Calculated properties

Within HSEsol, triclinic In<sub>3</sub>Al<sub>8</sub>BiSb<sub>12</sub> (P1, triclinic) is found to have a calculated E<sub>gap</sub> of 0.67 eV.
Within optB86b-vdW, monoclinic HfMo<sub>2</sub>O<sub>8</sub> (hafnium molybdate) (C2/m, monoclinic) is found to have an area-normalized exfoliation energy of 30.3 meV/Å^2.
Within a hydrogen-like model (on r2SCAN's band mass), the point defect Al<sub>i</sub> in monoclinic ScGa<sub>3</sub>N<sub>4</sub> (Cm, monoclinic) (remark: a hydrogen-like estimate) is found to have a donor ionization energy of 0.03 eV.
In experiments on SmOF (phase not stated), the density is 7.17 g/cm³. SmOF (R-3m) was studied in r²SCAN, where its calculated density equals 7.23 g/cm3 and its energy above the lowest-energy combination of other phases equals -50 meV per atom.
Within the study of a defect (r2SCAN, along one configuration coordinate), the point defect Ta<sub>W</sub> in hexagonal Sn<sub>5</sub>W<sub>8</sub>O<sub>22</sub> (P6<sub>3</sub>/m, hexagonal) is found to have a Huang-Rhys factor of the defect of 8.0 and an acceptor-related photoluminescence bandwidth (room temperature) of 0.44 eV.
tetragonal GdAuTe<sub>2</sub> (P-42<sub>1</sub>m, tetragonal) was studied in HSE06, where its calculated E<sub>gap</sub> equals 0.87 eV.
monoclinic Ba<sub>2</sub>PbTeO<sub>6</sub> (C2/m, monoclinic) was studied in HSE06, where its calculated E<sub>gap</sub> equals 3.10 eV.
A neutral Se vacancy in CdIn4As4Se (R3m) was studied in r2SCAN+rVV10, where its total magnetic moment change ΔM upon vacancy formation equals 0.00 μB.
ThCuAl2 (Cmcm) was studied in r²SCAN, where its shear modulus equals 61 GPa and its elastic modulus equals 154 GPa.
Within r2SCAN+rVV10, rhombohedral La<sub>8</sub>Ge<sub>3</sub>Te<sub>4</sub>S (R-3m, rhombohedral) is found to have a calculated density of 6.13 g/cm3, an energy above the lowest-energy combination of other phases of 2 meV per atom, a cohesive energy of 5.38 eV/atom and a DOS at the Fermi level of 0.32 per eV per atom.
Within r²SCAN, the (310) face of tetragonal Zr<sub>4</sub>PtGa (I422, tetragonal) is found to have a workfunction of 3.81 eV.
monoclinic AlSn<sub>16</sub>(BF<sub>4</sub>)<sub>7</sub>F<sub>28</sub> (Cm, monoclinic) was studied in r2SCAN+rVV10, where its heat of formation equals -2.76 eV/atom.
The (110) face of orthorhombic Pt<sub>31</sub>HfS<sub>32</sub> (Imm2, orthorhombic) was studied in r²SCAN, where its surface formation energy equals 0.99 J/m^2.
Within r²SCAN, Nd7Ni5In6Ge3 (P-6) (remark: 4f moments left out) is found to have a magnetization M of 0.00 Bohr magnetons per atom.
Within r2SCAN+U, orthorhombic MgMnGeO<sub>4</sub> (Pnma, orthorhombic) is found to have a magnetization M of 0.00 Bohr magnetons per atom.
Within LDA, monoclinic Hf<sub>5</sub>O<sub>2</sub>N<sub>5</sub> (C2/m, monoclinic) is found to have a V/N of 11.2 Å3/atom.